First-principles data

Sn2Si3C4Ge (space group P3m1), -0.75% biaxial strain in the (0001) plane by LAK -> near-Fermi-level density of states (DOS, window half-width ≈ 0.2 eV) 0.145 states/eV per atom